In4Se3S [P3m1], -2% biaxial strain in the (0001) plane | PBE+D3(BJ) | out-of-plane strain normal to (0001) 1.329 %
AgCrSeTe [R3m], +1.5% biaxial strain in the (0001) plane | GGA-PBEsol | out-of-plane strain normal to (0001) -2.229 %
Mo3AlC2 MAX phase, -1.2% biaxial strain in the (0001) plane | r²SCAN | out-of-plane strain normal to (0001) 1.079 %
Mn2SeTe [P-6m2], +1.6% biaxial strain in the (0001) plane | GGA-PBE | out-of-plane strain normal to (0001) -1.247 %
GeSiO4 [P321], -0.8% biaxial strain in the (0001) plane | r²SCAN | out-of-plane strain normal to (0001) 0.231 %
HfZr2S6 [P-3m1], -1.5% biaxial strain in the (0001) plane | GGA-PBEsol | out-of-plane strain normal to (0001) 2.141 %
α-NaS [P-62m], +1% biaxial strain in the (0001) plane | GGA-PBE | out-of-plane strain normal to (0001) -0.327 %
In2Ga5As7 [R3m], +1% biaxial strain in the (0001) plane | GGA-PBE | out-of-plane strain normal to (0001) -0.447 %